Compound	Symmetry	Case	Method	Result
K1 S1 Se1 Y1	R3m	-	PBEsol	atomic volume 26.4 Å³ per atom
Al1 As1 B1 N1	Pmm2	in the unit cell of AlBNP	HSE06	calculated VBM–CBM gap 0.00 eV
Ga1 N1 Ti2	R-3m	-	PBEsol	atomic volume 12.7 Å³ per atom
B1 Ga1 P2	P3m1	-	r²SCAN	ΔE_f -0.23 eV/atom
Au4 Ba2 Ga1 In2 Zn1	C222	-	AM05	DOS within ~0.2 eV of E_F 0.547 states/eV per atom
O4 P1 Ta1	Amm2	-	RPA@r2SCAN	ΔE_f -2.33 eV/atom
Cl6 Li1 Os1	P-1	-	PBEsol	calculated VBM–CBM gap 0.28 eV
BaTiS3	R-3c	-	HSE06	calculated density 4.235 g cm⁻³; mean nearest-neighbor separation 2.560 angstrom; a 6.816 angstrom; lattice parameter c 16.45 angstrom; mean distance d_avg of the 6 nearest atoms from the Ti site 2.411 angstrom
Hf1 In1 Mo1 N1	P-3m1	-	MACE-MPA-0 (machine-learned potential)	lowest ω_opt(Γ) (< 0 if imaginary) 43.46 1/cm
Pt2Cd2SSe3	R3m	-	PBEsol	DOS within ~0.2 eV of E_F 0.373 states/eV per atom
Cu4 Ga1 Sc1	F-43m	-	PET-OMat-S (machine-learned potential)	bulk modulus K 110 GPa
InSiP	R3m	-	PBEsol	harmonic average of the effective mass of holes over crystal directions 0.206 m_e; Hill-averaged shear modulus G_H 39.39 GPa; Hill-averaged Young's modulus 100.0 GPa; c11 126.3 GPa; c12 46.86 GPa